Within r2SCAN+rVV10, monoclinic HgIn2Te2 [P2_1/m] is found to have a theoretical bandgap of 0.00 eV.